Computed values

- monoclinic NbAl3Hf2C6 (C2, no. 5): MACE-MPA-0 (machine-learned potential) mean atomic volume 11.3 Å3/atom
- Ga2Ta3, (100) film, ca. 10 Å thick, outermost gallium exchanged for lead: GGA-PBE average DOS within approximately ±0.2 eV of the Fermi level 0.593 states/eV per atom